{"compound": "tetragonal Bi2Pd", "system": "compare: structure", "method": "PBEsol against the same structure", "ΔE (PBEsol) with respect to the trial's reported lower-lying structure [meV per atom]": 42}